Simulation summary

compound & space group & system & functional & remark & result \\
\hline
H_i near the Si₃N₄/GaN(1-100) interface & - & 5.8 Å into the GaN from interface 2, bonded to 1 Ga + 1 N at charge +1, bonded to 3 Ga at charge -1 & r²SCAN & one site in one model; the same calculation in HSE06 missed its lab check & (+1/-1) charge transition level above the VBM of GaN 2.18 eV \\
bare Ta(110) & - & surface Ta atom (bonded to 10 Ta, and to 2 F of the adsorbate; level with the adsorbate-free surface's top heavy atom) beside reacted ClF3 (split into Cl (on Ta) and 3 × F (on Ta)), coverage 0.81 per nm² & RPBE ΔSCF on r2SCAN+rVV10 geometries & its lab check passed, but had no case like this; other products may be lower & Ta 4f7/2 core-level binding energy relative to EF (calibrated against one experimental peak) 22.38 eV; ΔEB(Ta 4f7/2) relative to the substrate line 0.82 eV \\
amorphous multicomponent oxide with In, Ga and Zn cations in a mole ratio of 1:3:2 & - & O atom (bonded to 2 Ga and 1 Zn; 3.07 Å from the defect) at an O vacancy holding two H (charge 0; as two H on metals; the missing O was bonded to 1 Ga and 3 Zn; nearest metals Zn at 1.7 Å, Zn at 2.0 Å, Ga at 2.3 Å, Zn at 2.9 Å and Ga at 3.2 Å) & r²SCAN & not checked against measurements; a learned potential made the glass; with the core hole its sign may differ & initial-state O 1s core-level shift (CLS) from the mean O binding energy in the defect-free film 0.27 eV; initial-state O 1s core-level binding energy shift relative to the same atom in the defect-free structure 0.06 eV \\
SiHCl₂* on Ni/Si-terminated NiSi(111) with 1.9 EtCp/nm² & - & cell cross-section 1.54 nm^2 & rev-vdW-DF2 & - & adsorbate net charge from Bader charge analysis -0.35 e; adsorbate-induced work function change 0.29 eV; maximum harmonic vibrational wavenumber of the adsorbate 2132 cm⁻¹ \\
SiO₂(101) (α-cristobalite, 4.9 single silanols/nm²) & - & band of the O-H stretch of OH bonded to Ru and Si (one mode per cell) at the reacting site before the step O-Ru(C5H5)* + HCOOH → O-Ru(O2CH)* + CpH (earlier: RuCp2 binds at O-H and loses Cp as CpH), supercell cross-section 1.6 nm² & GGA-PBEsol & - & mean length of the bonds involved in the stretch 0.973 Å \\
ScAl7N8 & Cm & Pt on Sc's site, an ordered alloy & HSE06 & spin-orbit coupling matters here, and is left out; less sure for a partly filled d or f shell; the host's gap may be too narrow & (+2/+1) charge transition level above the VBM 1.00 eV; (+2/+1) charge transition level below the CBM 4.35 eV; (+1/0) charge transition level above the VBM 1.83 eV; (+1/0) charge transition level below the CBM 3.51 eV; (0/-1) charge transition level above the VBM 2.99 eV; (0/-1) charge transition level below the CBM 2.36 eV \\
Si3N4 on the polar faces of Al0.25Ga0.75N & - & N atom (bonded to 3 Si at 1.66 to 1.73 Å; 2.3 Å from the defect's centre; 3.9 Å into the amorphous Si3N4 from the interface at the N face (000-1) of Al0.25Ga0.75N) at an N vacancy (charge -1; 4.0 Å into the amorphous Si3N4 from the interface at the N face (000-1) of Al0.25Ga0.75N) in a stack & r2SCAN ΔSCF on HSE06 geometries & atoms' shifts narrowly missed their lab check; one small model of the interface; a bond of the stack has broken; includes this model's interface dipole & EB(N 1s) − ⟨EB⟩(N 1s inside defect-free Al₀.₂₅Ga₀.₇₅N) -0.69 eV \\
a-InGaO (In:Ga = 1:5) & - & O atom (neighbours Ga at 1.91 Å (which has 4 O), Ga at 2.00 Å (5 O), In at 2.18 Å (5 O), In at 2.33 Å (6 O)), quenched sample no. 5, free of defects, convolved with a 1 eV broadening function, energies calibrated on the observed peak of ZnO & r2SCAN with a full core hole & not checked against measurements; a learned potential made the glass & O K-edge XAS peak cross-section (1st of 4 peaks) 1.19 Mb; O K-edge absorption cross section at the 2nd of 4 peaks 0.93 Mb; O K-edge XANES peak cross-section (peak 3 of 4) 1.08 Mb; maximum cross-section of the 4th of 4 peaks in the O K-edge absorption spectrum 0.37 Mb \\